ordered Ge0.5Si0.5O2 (space group Cmmm)
functional: PBEsol
ΔE vs. P-421m order: 3.862 meV/atom